First-principles data

TiTa2W2Mo4 (space group C2/m) by r2SCAN → shear modulus 102 GPa, Young's modulus 270 GPa, Poisson ratio 0.32, density 13.3 g/cm³, hydrostatic bulk modulus 244 GPa, universal anisotropy index 0.31
Ac2AgUS6 (space group R3) by r2SCAN+rVV10 shifted to the HSE06 gap → refractive index at 589 nm (across c) 2.85, refractive index at 589 nm (along c) 2.77